Computed values

Within DFT (r2SCAN), Cr2Rh3Zn (space group P4/mmm) is found to have a density of states within about 0.2 eV of the Fermi energy of 0.791 states/eV per atom, a spin polarisation near the Fermi level of 65.79 % and a max. atomic spin moment ms of 2.742 μB. AsBa2GaPd6 (space group R-3m) was studied in r2SCAN+SOC, where its density of states within about 0.2 eV of the Fermi energy equals 0.300 states/eV per atom. Within TASK, Au3Sc(100) surface (space group Pmmn) (7.2 Å film) is found to have a density of states within about 0.2 eV of the Fermi energy of 0.304 states/eV per atom. IrSi (space group P21/c) was studied in rev-vdW-DF2, where its density of states within about 0.2 eV of the Fermi energy equals 0.108 states/eV per atom. A slab model of the (100) surface of Rh5Ta4 (about 8 Å thick ({110} on the underlying cubic axes), with Ru for the outermost Rh) was studied in DFT-LDA, where its density of states within about 0.2 eV of the Fermi energy equals 0.885 states/eV per atom. Within DFT (r2SCAN), CoFe2Mn2(10-11) surface (space group R-3m) (6.3 Å film) is found to have a density of states within about 0.2 eV of the Fermi energy of 0.779 states/eV per atom, a spin polarisation near the Fermi level of -56.87 % and a max. atomic spin moment ms of 3.930 μB. Within DFT (r2SCAN), CGeTi3(110) surface (space group Cmcm) (6.0 Å film) is found to have a density of states within about 0.2 eV of the Fermi energy of 0.781 states/eV per atom. Within DFT (r2SCAN), NiSSb(001) surface (space group P2_13) (5.9 Å film) is found to have a density of states within about 0.2 eV of the Fermi energy of 0.613 states/eV per atom. Mo4Zr(100) surface (space group I4/m) (10.7 Å film) was studied in r2SCAN+rVV10, where its density of states within about 0.2 eV of the Fermi energy equals 0.834 states/eV per atom. CoNi2Pd (space group P3m1) was studied in hybrid DFT (HSE06), where its density of states within about 0.2 eV of the Fermi energy equals 0.387 states/eV per atom and its spin polarisation near the Fermi level equals -41.22 %. BaGe2Mn2(100) surface (space group I4/mmm) (4.0 Å film) was studied in DFT (PBEsol), where its density of states within about 0.2 eV of the Fermi energy equals 0.573 states/eV per atom, its spin polarisation near the Fermi level equals -4.03 % and its max. atomic spin moment ms equals 3.103 μB. CuIr8(110) surface (space group I4/mmm) (17.2 Å film) was studied in DFT (r2SCAN), where its density of states within about 0.2 eV of the Fermi energy equals 1.147 states/eV per atom.